First-principles data

Q: What does HSE give for C on B's site in h-BN (P63/mmc) (net spin 0 μB at charge +1 and 1 μB at charge 0)?
A: The (1+/0) charge transition level above the VBM is 3.62 eV and the donor ionization energy (1+/0) is 1.92 eV.

Q: What does r²SCAN+rVV10 give for zinc blende Zn0.67Mg0.33O with Be on 4.17% of the cation sites (stress-free, one quasi-random Zn30Mg16Be2O48 cell) (remark: not checked against measurements)?
A: The a lattice parameter is 4.508 Å.

Task: estimate the TASK result for C on O's site near the interface of amorphous Al2O3 on amorphous In3GaZn2O8 (0.3 Å into the amorphous Al2O3 from interface 1) (remark: one site in one model; a metastable level in HSE06; includes a wider rearrangement of the stack; the same calculation in HSE06 missed its lab check).
Answer: ε(+3/+2) − E_VBM, a-In3GaZn2O8 0.96 eV, ε(+1/0) − E_VBM, a-In3GaZn2O8 1.66 eV and ε(0/-1) − E_VBM, a-In3GaZn2O8 1.64 eV

Task: estimate the HSE result for tantalum-site nickel (Ni_Ta) in LiNbO3-type lithium tantalate (using elemental reference phases for the atomic chemical potentials) (remark: a hybrid suits this metal reservoir poorly; not checked against measurements).
Answer: E_f(q = -2, EF = E_VBM) 14.26 eV and E_f(q = -3, EF = E_VBM) 16.17 eV

Q: What does r²SCAN+rVV10 + harmonic transition-state theory on rescaled r²SCAN geometries and vibrations give for migration of the I interstitial in tungsten (No. 223) (exposed to I2 at 1 bar, extrapolated from infinite dilution, ignoring compound formation) (remark: not checked against measurements; the small cell strains the interstitial, raising its energy; the small cell strains the saddle, raising its energy)?
A: The log10 permeability in atoms/(m·s) at 100 °C is -155.3, the log10 permeability in atoms/(m·s) at 400 °C is -78.6 and the log10 permeability in atoms/(m·s) at 800 °C is -42.9.

Task: estimate the DD-PBE0 on HSE06 geometries result for an oxygen–silicon defect pair (O_As–Si_Ga) in ZB gallium arsenide (charge -1, spin 1/2, about Cs symmetry, nucleus: O with 1 Si at 1.60 Å and 1 Ga at 1.95 Å, part of the defect, 2.95 Å from the atom with the most spin) (remark: this charge is never the stable one).
Answer: ¹⁷O quadrupolar coupling constant CQ -6.07 MHz and N↑ − N↓ in the atom's Voronoi cell 0.026 electrons

Task: estimate the r²SCAN result for an O atom (bonded to 3 In and 1 Ga; 3.21 Å from the defect) at an O vacancy (charge 0; the missing O was bonded to 1 In, 1 Ga and 1 Zn; nearest metals Zn at 1.6 Å, Ga at 1.6 Å, In at 2.2 Å, Ga at 3.2 Å and Ga at 3.7 Å) in a-In–Ga–Zn–O with cation ratio In:Ga:Zn = 3:2:1 (remark: such values missed their lab check; a learned potential made the glass; the sign means little, as η is near 1).
Answer: ¹⁷O quadrupole coupling C_Q (eQV_zz/h) -2.70 MHz and EFG tensor asymmetry 0.99

Task: estimate the rev-vdW-DF2 result for the band of the Si-Si stretch of SiH3 bonded to Si (mixed with the motion of the slab's own bonds; one mode per cell) at the reacting site after the step Si2H6(g) → Si2H5* + H* (at the two atoms of one dimer (bare Si and bare Si)) on clean Si0.5Ge0.5(001)-2×1 (2.5 nm² cell) (remark: not checked against measurements; the product may have lower forms).
Answer: surface-normal component of the infrared intensity per cell 0.0 km/mol

Task: estimate the r²SCAN result for Ta on Hf's site near the interface of monoclinic HfO2(001) on amorphous SiO2 (1.0 Å into monoclinic HfO2 from interface 2, site bonded to 7 O) (remark: one site in one model; shallow levels aren't counted).
Answer: lowest-energy charge state with the Fermi level at the valence-band maximum of monoclinic HfO2 1 e and q_stable (EF at CBM of m-HfO2) 0.00 e

Q: What does rev-vdW-DF2 with HSE06 band edges give for indium-site cobalt (Co_In) in indium gallium zinc oxide (R3m) (using elemental reference phases for the atomic chemical potentials) (remark: not checked against measurements)?
A: The formation energy (EF = Eg/2) is 1.93 eV and the favoured charge state with the Fermi energy at the middle of the band gap is 0.00 e.

Q: What does HSE give for vacancy–substitutional complex V_Se–Fe_Mo in a freestanding 2H-MoSe2 sheet (remark: a charge is only barely stable)?
A: The preferred charge state when the Fermi level lies at the middle of the band gap is 0.00 e, the highest stable charge state is 1 e and the lower end of the range of stable charges is -2 e.

Task: estimate the rev-vdW-DF2 result for an ordered monolayer of the carboxylic acid C19H38O2 (R-COOH → RCOO* + H*, R = octadecyl, H* on a surface anion) on uncovered β-Ga2O3 (010) surface (molecules packed at 2.91 per nm², 2 to a cell) (remark: not checked against measurements; the uncoated surface has a lower, rebuilt form).
Answer: average reaction energy per adsorbate (uncoated surface and gas as reference, negative = favourable) -3.93 eV and reaction energy per unit area relative to the uncoated surface and gas-phase molecules (negative = favorable) -11.4 eV/nm²

Q: What does rev-vdW-DF2 give for a bilayer of HfSSe (S-Hf-Se from the bottom) on ZrS2 in AbC BcA stacking (sites lettered from the bottom, anions in capitals, strained to a common lattice) (remark: not checked against measurements)?
A: The valence band edge Ev relative to the vacuum above the top surface is -5.894 eV and the CBM energy referenced to the top-surface vacuum level is -5.532 eV.

Q: What does RPBE//r²SCAN+rVV10 give for the etch step (*N)2SiF2 + HF(g) + H2O(g) → (*N)SiF3 + *NH + H2O(g) (HF breaking the Si-N back bond, with H2O as the proton's relay; once the site has reacted with 1 HF; the site also has a dative bond to *NH2) on Si3N4(0001) (β phase) covered by NH2 at 6.0 per nm² and NH at 6.0 per nm² (periodic surface cell, 1.50 nm² in area) (remark: not checked against measurements; a better way to the gas may need less)?
A: The energy of the desorbed gaseous product relative to its adsorbed state is 0.12 eV.

Task: estimate the r²SCAN on HSE06 geometries result for an iron–lithium defect pair (Fe_Ga–Li_Ga) in wurtzite gallium nitride (charge 0, spin 5/2, about C1 symmetry, nucleus: N with 3 Ga at 1.94 to 1.96 Å and 1 Li at 2.30 Å, 3.84 Å from the atom with the most spin) (remark: the ground state is unsure; may be spin-contaminated; in a test radical the isotropic part was over 25% off the all-electron value).
Answer: isotropic ¹⁴N hfcc 9.36 MHz and ¹⁴N anisotropic hyperfine constant b (A∥ = a + 2b) 6.56 MHz

Q: What does r²SCAN give for an O atom (bonded to 1 Ga and 3 Zn; 3.23 Å from the defect) at interstitial H (charge +1; as a hydroxyl; nearest metals Ga at 2.4 Å, Ga at 2.6 Å, Ga at 2.8 Å, In at 3.1 Å and Zn at 3.1 Å) in a-In–Ga–Zn–O with cation ratio In:Ga:Zn = 2:1:1 (remark: not checked against measurements; a learned potential made the glass; without the cell's charged background, about 0.2 eV higher per unit of positive charge; with the core hole its sign may differ)?
A: The O 1s binding energy shift in the initial-state approximation, relative to the O mean in the pristine film is 0.11 eV and the initial-state O 1s core-level binding energy shift relative to the same atom in the defect-free structure is 0.03 eV.

Q: What does harmonic transition-state theory on optB88-vdW//rev-vdW-DF2 give for decomposition of SiH3Cl* to SiH2Cl* + H* on Ru/Si-terminated RuSi(110) in the CsCl structure type, preloaded with 13.4 O/nm² (slab area 0.97 × 10⁻¹⁴ cm² per cell) (remark: the same calculation in rev-vdW-DF2 missed its lab check on clean surfaces' barriers; the layer has a lower arrangement that the search missed; the surface itself rearranges; counts from the reactant's rearranged layer; may include a further rebuilding of the surface; may be too fast, as any rise to the separated fragments isn't counted)?
A: The log₁₀ of the reaction probability per gas-surface collision at 300 °C, without blocking by the layer is -15.1.

Q: What does harmonic transition-state theory on r²SCAN+rVV10//rev-vdW-DF2 give for bond cleavage in CH3CH(CH3)OH* to yield CH3CH(CH2)OH* and H* on Rh(111) with an acetylacetonate adlayer of 1.9 ligands nm⁻² (1.57 nm² cell, acac: acetylacetonate) (remark: the same calculation in rev-vdW-DF2 missed its lab check on clean surfaces' barriers; the slab's lower magnetic state isn't used; may be too fast, as any rise to the separated fragments isn't counted)?
A: The log10 of the forward rate coefficient in s⁻¹ at 200 °C is 5.9, the log10 of the forward rate coefficient in s⁻¹ at 300 °C is 7.1 and the log10 of the forward rate coefficient in s⁻¹ at 400 °C is 7.9.

Q: What does GGA-PBEsol give for diffusion of the Co self-interstitial along the coincidence interface of B20 CoSi(001) with Ti(0001) (commensurate 6:15 supercell, rotated 0°, with Ti strained 3.4%/-0.5%) (remark: the same calculation in r2SCAN missed its lab check; an idealized interface; not relaxed in its magnetic state; the interface was relaxed in a higher electronic state)?
A: The energy barrier to migration along [100] is 1.57 eV, the energy barrier to migration along [010] is 1.70 eV, the minimum migration barrier over directions, relative to the bulk value is 0.28 eV and the migration barrier in the easiest direction minus the bulk's, plus the segregation energy is -4.80 eV.

Task: estimate the r²SCAN+rVV10 result for t-phase Hf0.5Zr0.5O2 (P42/nmc) doped with 12.5% La (cation-site basis) and 6.25% F (anion-site basis) (fully relaxed, single Hf14Zr14La4O60F4 SQS) (remark: not checked against measurements; the tetragonal cell is distorted, and is tetragonal only on average).
Answer: ⟨ε∞⟩ 4.70

Q: What does r²SCAN+rVV10 give for initially bare rutile TiO2(110), after replacing 0.9 O per nm² by S (periodic surface cell, 1.15 nm² in area) (remark: from a provisional projection; sensitive to the slab's thickness)?
A: The avg. ICOHP (Ti–O back bonds, intact), before modification, surface Ti binding 1 added S is -3.78 eV and the mean ICOHP of the intact Ti–O back bonds after modification, for surface Ti bonded to 1 added S is -3.86 eV.

Task: estimate the LDA on r²SCAN+rVV10 geometries result for polar o-phase (Pca21) Hf0.5Zr0.5O2(001) with RuAl(110) top and bottom contacts shorted together (8 cation layers, ordered alloy, CsCl-structure RuAl lattice-matched to the film, abrupt monodomain, P measured from cubic fluorite, top interface with an extra 1/2 O per outermost cation, polarization directed toward the top interface) (remark: not checked against measurements; includes any change in the interface's reconstruction).
Answer: O insertion energy at the stoichiometric interface (μO from O2 at 0 K, no correction applied) -4.20 eV per O added

Q: What does ωB97M-V/SMD//B3LYP-D4 give for the wet-etch step in which HF in water breaks the Zr-O bond of the ZrO2 cluster model Zr(OH)3-OZr(OH)3 (no further explicit waters, etchant at 1 mol/L, a path on which the metal first binds the new group) (remark: this method missed its lab check; the metal has fewer neighbors than in many solids, so may react far more easily than its film; the metal may hold too few waters; ωB97M-V's barriers on metals are below measured ones; forms with a further bridge, which can be much lower, were left out)?
A: The gas-phase electronic component of the free-energy barrier at 25 °C is 50.8 kJ mol⁻¹, the continuum solvation contribution to ΔG‡ at 25 °C is 24.1 kJ mol⁻¹, the zero-point correction to the Gibbs free energy barrier at 25 °C is -12.1 kJ mol⁻¹, the thermal enthalpy component of the free energy barrier at 25 °C is -2.3 kJ mol⁻¹ and the entropic contribution (−TΔS‡) to the Gibbs free energy of activation at 25 °C is 4.1 kJ mol⁻¹.

Q: What does DD-RSH-CAM give for a tantalum interstitial defect (Ta_i) in α-tin monoxide (remark: an unsure finite-size correction; a lower state may be missing; a charge may not be stable; this method missed its lab check on levels)?
A: The zero-phonon line for hole capture in charge state +1 is 0.35 eV.